Calculated properties

1. ZrCuSiAs-type LaZnAsO [P4/nmm, tetragonal], Cu-on-Zn substitution, site fraction 1/8: HSE06 calculated HOMO-LUMO gap 0.000 eV
2. CaSn2S3 [I4/mmm], Bi substituting for Sn, 1 in 10: AM05 calculated HOMO-LUMO gap 0.000 eV
3. K2Li2PbO4 [C2/m], neutral F interstitial, 27-atom cell: DD-r²SCANH calculated HOMO-LUMO gap 4.247 eV, M_tot per cell 1 Bohr magnetons, maximum spin magnetic moment on a single atom 0.757 Bohr magnetons
4. BeGeSb2 [I-42d, tetragonal], Ga-on-Ge substitution, site fraction 1/10: TM calculated HOMO-LUMO gap 0.000 eV
5. CaMgGe [P31m], neutral Ge vacancy (next to 3 Ca and 6 Mg), 27-atom cell: HISS calculated HOMO-LUMO gap 0.000 eV
6. GeSi3 [P3m1], neutral Si vacancy (site 4 of 6), 32-atom cell: PBEsol calculated HOMO-LUMO gap 0.000 eV
7. SnGeSi4N8 [I-4, tetragonal], neutral Sn vacancy, 56 atoms per supercell: r²SCAN calculated HOMO-LUMO gap 0.843 eV
8. MgZn5Te6 [P3m1, trigonal], Au-on-Zn substitution (site 2 of 5), site fraction 1/15: sX-LDA calculated HOMO-LUMO gap 0.000 eV